First-principles data

According to r²SCAN, Ba2RhO4 (space group I41/acd) has a barium phonon band centre of 109 cm^-1, a rhodium phonon band centre of 230 cm^-1 and an oxygen phonon band centre of 326 cm^-1.

According to r²SCAN, Fe3AlSi2 (space group P4/mmm) has an iron phonon band centre of 265 cm^-1, an aluminum phonon band centre of 348 cm^-1 and a silicon phonon band centre of 336 cm^-1.

At the r²SCAN level, strontium scandate (space group #63) shows a strontium phonon band centre of 158 cm^-1, a scandium phonon band centre of 280 cm^-1 and an oxygen phonon band centre of 400 cm^-1.

At the r²SCAN level, Mg2(SO3)(SO4) (space group P-1) shows a magnesium phonon band centre of 307 cm^-1, a sulfur phonon band centre of 601 cm^-1 and an oxygen phonon band centre of 497 cm^-1.

According to r²SCAN, ordered Mg0.5Hg0.5S (space group #122) has a magnesium phonon band centre of 257 cm^-1, a mercury phonon band centre of 56 cm^-1 and a sulfur phonon band centre of 238 cm^-1.

At the r²SCAN level, AlZn2AgO4 (space group #121) shows a silver phonon band centre of 84 cm^-1, a zinc phonon band centre of 173 cm^-1, an aluminum phonon band centre of 468 cm^-1 and an oxygen phonon band centre of 457 cm^-1.

At the r2SCAN+U level, cobalt chromate (space group #63) shows a cobalt phonon band centre of 198 cm^-1, a chromium phonon band centre of 447 cm^-1 and an oxygen phonon band centre of 450 cm^-1.

At the r2SCAN+rVV10 level, WMoSe2S2 (space group P-3m1) shows a tungsten phonon band centre of 169 cm^-1, a molybdenum phonon band centre of 243 cm^-1, a selenium phonon band centre of 196 cm^-1 and a sulfur phonon band centre of 329 cm^-1.

At the r²SCAN level, LiNaSe (space group #62) shows a sodium phonon band centre of 153 cm^-1, a lithium phonon band centre of 318 cm^-1 and a selenium phonon band centre of 116 cm^-1.

At the r²SCAN level, ErNaS2 (space group #166) shows a sodium phonon band centre of 154 cm^-1, an erbium phonon band centre of 108 cm^-1 and a sulfur phonon band centre of 232 cm^-1.

At the r²SCAN level, Sr7ZrB6O18 (space group #148) shows a strontium phonon band centre of 131 cm^-1, a zirconium phonon band centre of 238 cm^-1, a boron phonon band centre of 896 cm^-1 and an oxygen phonon band centre of 456 cm^-1.

At the r²SCAN level, ZrCrCuS4 (space group #8) shows a copper phonon band centre of 120 cm^-1, a chromium phonon band centre of 211 cm^-1, a zirconium phonon band centre of 147 cm^-1 and a sulfur phonon band centre of 259 cm^-1.

At the r²SCAN level, ordered In0.5Ga0.5N (space group #122) shows an indium phonon band centre of 164 cm^-1, a gallium phonon band centre of 232 cm^-1 and a nitrogen phonon band centre of 552 cm^-1.

According to r²SCAN, Rh2Ta (space group #62) has a tantalum phonon band centre of 126 cm^-1 and a rhodium phonon band centre of 155 cm^-1.

According to r²SCAN, ReNaKH9 (space group #62) has a potassium phonon band centre of 108 cm^-1, a sodium phonon band centre of 141 cm^-1, a rhenium phonon band centre of 124 cm^-1 and a hydrogen phonon band centre of 1168 cm^-1.

At the r2SCAN+rVV10 level, AlIn4CuSe8 (space group #111) shows a copper phonon band centre of 113 cm^-1, an indium phonon band centre of 123 cm^-1, an aluminum phonon band centre of 307 cm^-1 and a selenium phonon band centre of 146 cm^-1.

At the r²SCAN level, CuAsOSe (space group P21) shows a copper phonon band centre of 109 cm^-1, an arsenic phonon band centre of 199 cm^-1, an oxygen phonon band centre of 414 cm^-1 and a selenium phonon band centre of 142 cm^-1.

At the r2SCAN+rVV10 level, PaIn2Br6 (space group #14) shows an indium phonon band centre of 45 cm^-1, a protactinium phonon band centre of 100 cm^-1 and a bromine phonon band centre of 89 cm^-1.

According to r²SCAN, AgTeO2(NO3) (space group Pbcn) has a silver phonon band centre of 81 cm^-1, a nitrogen phonon band centre of 915 cm^-1, a tellurium phonon band centre of 175 cm^-1 and an oxygen phonon band centre of 444 cm^-1.

According to r2SCAN+rVV10, InSbSe2 (space group #166) has a phonon band centre of 87 cm^-1, a Debye temperature from the mean phonon frequency of 168 K, a maximum phonon gap of 0 cm^-1, a ZPVE of 16.3 meV atom⁻¹ and a specific heat at constant volume at 298 K of 0.249 J/(g K).

According to r²SCAN, CuZr2Ge4 (space group #63) has a zirconium phonon band centre of 175 cm^-1, a copper phonon band centre of 159 cm^-1 and a germanium phonon band centre of 167 cm^-1.

At the r²SCAN level, Mo4ErNa5O16 (space group #88) shows a sodium phonon band centre of 187 cm^-1, an erbium phonon band centre of 128 cm^-1, a molybdenum phonon band centre of 290 cm^-1 and an oxygen phonon band centre of 439 cm^-1.

According to r2SCAN+rVV10, PtP2O6F2 (space group #147) has a platinum phonon band centre of 204 cm^-1, a phosphorus phonon band centre of 645 cm^-1, an oxygen phonon band centre of 545 cm^-1 and a fluorine phonon band centre of 383 cm^-1.

At the r²SCAN level, Ti3AlC2 (space group P63/mmc) shows a titanium phonon band centre of 299 cm^-1, an aluminum phonon band centre of 221 cm^-1 and a carbon phonon band centre of 604 cm^-1.

According to r²SCAN, TiAl3-type Pd3Ta has a tantalum phonon band centre of 114 cm^-1 and a palladium phonon band centre of 154 cm^-1.

At the r²SCAN level, ZnPr2BaS5 (space group #140) shows a barium phonon band centre of 72 cm^-1, a praseodymium phonon band centre of 110 cm^-1, a zinc phonon band centre of 159 cm^-1 and a sulfur phonon band centre of 211 cm^-1.

At the r2SCAN+rVV10 level, Rb2MgTe2 (space group Ibam) shows a rubidium phonon band centre of 66 cm^-1, a magnesium phonon band centre of 231 cm^-1 and a tellurium phonon band centre of 80 cm^-1.

According to r²SCAN, Zr3PbO4F6 (space group #225) has a lead phonon band centre of 67 cm^-1, a zirconium phonon band centre of 241 cm^-1, an oxygen phonon band centre of 461 cm^-1 and a fluorine phonon band centre of 298 cm^-1.

According to r2SCAN+U, GaV2O5 (space group C2/c) has a gallium phonon band centre of 266 cm^-1, a vanadium phonon band centre of 276 cm^-1 and an oxygen phonon band centre of 454 cm^-1.

According to r2SCAN+rVV10, VBaCsS4 (space group #62) has a cesium phonon band centre of 57 cm^-1, a barium phonon band centre of 81 cm^-1, a vanadium phonon band centre of 322 cm^-1 and a sulfur phonon band centre of 216 cm^-1.

According to r2SCAN+rVV10, SnBa3P3 (space group #14) has a barium phonon band centre of 76 cm^-1, a tin phonon band centre of 131 cm^-1 and a phosphorus phonon band centre of 201 cm^-1.

According to r²SCAN, PbBiVO5 (space group P-1) has a lead phonon band centre of 67 cm^-1, a bismuth phonon band centre of 104 cm^-1, a vanadium phonon band centre of 412 cm^-1 and an oxygen phonon band centre of 381 cm^-1.